Simulation summary

Task: estimate the PBEsol result for tetragonal Co12 Nb1 Ta1 Ti2 [I4/mmm].
Answer: density of states within about 0.4 eV of the Fermi level 1.201 states/eV per atom and energy of mixing from TiTaCo6 and TiNbCo6 in the P4/mmm structure 0.083 meV/atom

Task: estimate the PBE result for tetragonal Ge1 Sc2 Se4 [I-4m2].
Answer: mean electron mass 0.47 m_e

Q: What does PBEsol give for a neutral Zn vacancy (V_Zn) in tetragonal O1 Zn1 [I4/mmm] (-0.8% biaxial (001) strain, 32-atom supercell, Zn-rich conditions)?
A: The defect formation energy is 3.8 eV.

Task: estimate the rSCAN result for a two-dimensional (2D) nanosheet of Pt4 S3 Te5 (remark: doubtful: it includes the strain energy of another functional's geometry).
Answer: energy of mixing from PtTe2 and PtS2 as such sheets 43.44 meV/atom

Task: estimate the WC result for a two-dimensional (2D) nanosheet of Sb1 Sc1 Se1 Te2.
Answer: ionization energy 5.2 eV

Task: estimate the PBE result for a Ti-for-Zr substitution (Ti_Zr) in WC-type ZrTe (5.56% Ti doping).
Answer: density of states within about 0.4 eV of the Fermi level 0.306 states/eV per atom

Q: What does PBE give for rhombohedral O1 P1 Y1 Zn1(11-20) [R-3m] (7.7 Å thick)?
A: The electron affinity is 2.5 eV.

Task: estimate the SCAN result for cubic AlN(110) [F-43m] (9.3 Å thick).
Answer: ionization energy 5.9 eV
When AlN (P63mc) is measured, the ionisation energy is 9.5 eV (air-exposed epitaxial film, unchanged after sputter and anneal, synchrotron ARUPS).

Q: What does r2SCAN give for the (11-20) surface of LiCuClBr [P3m1] (5.8 Å film)?
A: The ionization energy is 5.4 eV.

Task: estimate the HSE06@PBE result for monoclinic Al2 N3 Y1 [P21/m].
Answer: calculated band gap 2.8 eV

Q: What does LDA give for a neutral Ge vacancy (site 4 of 5) in PbSi4Ge5 [Cm] (30-atom cell)?
A: The density of states within about 0.4 eV of the Fermi level is 0.215 states/eV per atom.

Task: estimate the PBE+D3(BJ) result for a two-dimensional (2D) nanosheet of orthorhombic Mo1 Re1 S4 [Pmma] (layer count 2).
Answer: mean distance to the nearest neighbour 2.387 Å, height between the outermost atoms 9.345 Å and mean spacing of the layers 6.044 Å

Q: What does PBEsol give for a two-dimensional (2D) nanosheet of monoclinic S4 Sn1 Ta1 [P2/m] (1-layer)?
A: The work function is 5.6 eV.

Task: estimate the WC result for the (010) surface of HfCoNiSi2 [C2/m] (7.4 Å film).
Answer: work function 4.5 eV

Task: estimate the PBE result for hexagonal Hf2 Lu1 Zr1(11-20) [P-6m2] (9.7 Å thick) (remark: doubtful: it includes the strain energy of another functional's geometry).
Answer: surface energy 1.5 J/m2

Task: estimate the PET-OMAD-S (machine-learned potential) result for a neutral Te-on-Pt antisite (Te_Pt) in trigonal Pt1 Te2 [P-3m1] (tellurium-rich, 27 atoms/cell).
Answer: defect formation energy 0.5 eV